Calculated properties

| crystal | symmetry | system | functional | distance from the Cd atom to its nearest neighbour, P (charge 0) [Å] | displacement of the Cd atom from the lattice site (charge 0) [Å] | distance from the Cd atom to its nearest neighbour, P (charge -1) [Å] | displacement of the Cd atom from the lattice site (charge -1) [Å] |
|---|---|---|---|---|---|---|---|
| Ga3AlP4 | P-43m | Cd on Al's site, an ordered alloy | HSE06 | 2.47 | 0.05 | 2.49 | 0.01 |